Computed values

SnGe4 (Cm), Sb substituting for Sn (site 1 of 2), 1 in 6
functional: DFT (PBE)
substitution energy: 0.4 eV

TaNbAsP (Pc), (010) surface, 14.3 Å film
functional: SCAN
remark: doubtful: it includes the strain energy of another functional's geometry
surface energy: 2.1 J/m²

IrO4Ti (Cmmm), neutral antisite iridium on the titanium sublattice, 24-atom cell
functional: DFT (PBE)
density of states within about 0.4 eV of the Fermi level: 0.369 states/eV per atom

calcium acetylide-I (110) surface (I4/mmm), 16.2 Å film
functional: r2SCAN meta-GGA
ionization potential: 5.2 eV

ordered Sc0.5Ga0.5N (10-10) surface (R-3m), 5.4 Å film
functional: PET-OMAD-S+D3(BJ) (machine-learned potential)
surface energy: 2.3 J/m²

ordered Si1.5Ge0.5C (100) surface (I-4m2), 6.6 Å film
functional: MACE-MPA-0 (machine-learned potential)
surface energy: 1.5 J/m²

CaMgTe2 (11-20) surface (P3m1), 7.1 Å film
functional: LAK
electron affinity: 2.6 eV

cubic barium fluoride (111) surface (Fm-3m), 7.2 Å film
functional: WC
ionization potential: 6.9 eV

Li3AgF4 (Im-3m)
functional: DFT (PBEsol)
mean electron effective mass: 0.53 electron masses

La2Y2Lu2O9 (P3m1), neutral Cu interstitial, 45-atom cell, from the pure elements
functional: DFT (PBEsol)
remark: doubtful: it includes the strain energy of another functional's geometry
formation energy: 3.8 eV

Ga4Ti2Y (I4/mmm), neutral antisite titanium on the gallium sublattice, 28-atom cell
functional: DFT-LDA
density of states within about 0.4 eV of the Fermi level: 0.830 states/eV per atom

diplatinum silicide (10-10) surface (P-62m), 16.9 Å film
functional: r2SCAN meta-GGA
surface energy: 1.6 J/m²

W2Mo2S5Se3 (Cm), sheet, 1 layer
functional: DFT (PBE)
remark: doubtful
ionization potential: 5.4 eV

Ba2Cu3LuO6 (101) surface (P4/mmm), 7.2 Å film
functional: r²SCAN+D4
remark: doubtful: it includes the strain energy of another functional's geometry
surface energy: 1.1 J/m²

Ga2TeSe (R3m), sheet, 2 layers
functional: r²SCAN+D4
remark: doubtful
electron affinity: 3.7 eV

Ge2SbTa (11-20) surface (R3m), 3.7 Å film
functional: r2SCAN meta-GGA
remark: doubtful: it includes the strain energy of another functional's geometry
surface energy: 0.7 J/m²

ordered AlP0.75As0.25 (R3m)
functional: DFT (PBE)
remark: without LO-TO splitting
highest zone-center phonon frequency: 448 cm⁻¹

BiSbSeTe2 (R3m), free-standing 2D crystal, 2 layers
functional: PBE+D3(BJ)
remark: doubtful
ionization potential: 5.0 eV

NaCl-type lanthanum antimonide, neutral missing antimony atom, 32-atom cell, Sb-rich
functional: DFT (PBEsol)
remark: doubtful: it includes the strain energy of another functional's geometry
formation energy: 3.1 eV

ordered Mg0.25Cd0.75S (P2_1/m), tellurium substitutional on sulfur (next to 6 Cd), 1 in 16
functional: MACE-MPA-0 (machine-learned potential)
substitution energy: 0.9 eV

chalcopyrite cadmium germanium arsenide (110) surface, 8.6 Å film
functional: HSE06 hybrid DFT
ionization potential: 5.4 eV

WZ aluminum arsenide (11-20) surface, 6.0 Å film
functional: HSE06@PBE
ionization potential: 5.9 eV
expt.: AlAs (F-43m): ionisation energy 6 eV

Ni2PAsS2 (P21)
functional: PET-OMat-S (machine-learned potential)
lowest optical phonon at the zone centre (negative if imaginary): 121.0 cm⁻¹

AsIn2N (R3m), tin substitutional on indium (3-fold site), 1 in 14
functional: DFT (PBEsol)
density of states within about 0.4 eV of the Fermi level: 0.205 states/eV per atom

PtSSe5Sn2 (Cm), free-standing 2D crystal, 2 layers
functional: SevenNet-l3i5+D3(BJ) (machine-learned potential)
cleavage energy: 0.4 J/m²

C2SiTi (10-10) surface (P6_3mc), 8.4 Å film
functional: DFT (PBEsol)
mean distance to the nearest neighbour: 1.896 Å
distance between the film's outermost nuclei: 7.688 Å
shortest distance between two atoms: 1.788 Å

C14 Mg2Y (10-10) surface, 10.4 Å film
functional: PET-MAD-S 1.6 (machine-learned potential)
surface energy: 1.0 J/m²

PdPb2 (I4/mcm), Ga substituting for Pb, 1 in 16
functional: DFT (PBEsol)
density of states within about 0.4 eV of the Fermi level: 0.488 states/eV per atom

Hf2SnSiO8 (I-4m2)
functional: HSE06@PBE
calculated band gap: 5.3 eV

ClH8I3Li4O4 (Pm)
functional: DFT (PBEsol)
hole mass (harmonic mean over directions): 0.668 m_e

MoSiTi (Ima2)
functional: DFT (PBE)
bulk modulus: 188 GPa

Pb3Se2Te (I4/mmm), (110) surface, 6.2 Å film
functional: DFT (PBE)
calculated smallest direct gap: 0.967 eV